Calculated properties

compound; case; theory; remark; result
InGaZnO4 (amorphous, quench rate = 270 K/ps); "Ga atom (neighbours O at 1.86, 1.89, 1.89 and 1.92 Å; H at 1.80 Å; nearest metal Zn at 2.97 Å; 1.8 Å from the defect) at interstitial H (charge -1; as H on metal; nearest metals Ga at 1.8 Å, Zn at 1.8 Å, Zn at 2.0 Å, Ga at 2.7 Å and In at 3.5 Å)"; r2SCAN meta-GGA; "such values missed their lab check; a learned potential made the glass; usually not the lowest form at this charge"; "⁷¹Ga C_Q 7.8 MHz; quadrupolar asymmetry parameter η_Q 0.49"
amorphous-phase Ga2O3; Ga atom (bonded to 4 O at 1.80 to 1.89 Å) (the higher in coupling of 2 such), defect-free quenched configuration #3; LAK on r²SCAN geometries; "such values missed their lab check; a learned potential made the glass"; ⁷¹Ga C_Q 23.8 MHz